compound, case, functional, remark, result
hydroxylated α-cristobalite SiO2(101) with 4.9 single silanols per nm², "reaction O-H* + SiPh(OMe)3 → O-SiPh(OMe)2* + MeOH (first ligand exchange), 1.63 nm² slab cell", transition-state theory on HSE06-D3(BJ)//r²SCAN+rVV10, r2SCAN+rVV10 missed its lab check on barriers; a higher saddle may lie on the way, log10 of the rate constant in s⁻¹ from the adsorbed state at 100 °C -3.2; log10 of the rate constant in s⁻¹ from the adsorbed state at 200 °C 0.0; log10 of the rate constant in s⁻¹ from the adsorbed state at 300 °C 2.0; log10 of the rate constant in s⁻¹ from the adsorbed state at 400 °C 3.4
MgCl2(10-14), "ligand transfer Cl* + Sn(acac)2 → acac* + SnCl(acac), which hands acac to a top Mg atom (originally bonded to 5 Cl), 1.56 nm² cell", transition-state theory on HSE06-D3(BJ)//r²SCAN+rVV10, r2SCAN+rVV10 missed its lab check on barriers; a lower path may exist; the products lie above the transition state, log10 of the rate constant (s⁻¹) from the adsorbed state at 150 °C 5.6; log10 of the rate constant (s⁻¹) from the adsorbed state at 250 °C 6.8; log10 of the rate constant (s⁻¹) from the adsorbed state at 350 °C 7.7